Calculated properties

Formula	System	Functional	Result
[Ru(C4H3O6)(H2O)3] in water	octahedral, doublet, ligand bound by 1 alcohol O and 2 carboxyl O, protonated at alcohol O; ligand, in any protonation state: L-tartrate	ωB97M-V/SMD//B3LYP-D4 with no outer waters	Wiberg bond order from Ru to the ligand's alcohol O 0.75; minimum WBI of the Ru–O bonds to the ligand's carboxyl donor atoms 0.42; highest Ru–O(carboxyl) Wiberg bond order 0.44; minimum ruthenium–water Wiberg bond index 0.27; largest Ru–water Wiberg bond order 0.29
[Ru(C6H6O7)(H2O)4]+ in aqueous media	octahedral, doublet, ligand bound by 1 alcohol O and 1 carboxyl O, protonated at carboxyl O ×2; ligand, in any protonation state: citrate	ωB97M-V/SMD//B3LYP-D4 with no outer waters	Wiberg bond order from Ru to the ligand's alcohol O 0.75; Wiberg index of the ruthenium–carboxyl oxygen bond 0.42; minimum ruthenium–water Wiberg bond index 0.27; largest Ru–water Wiberg bond order 0.38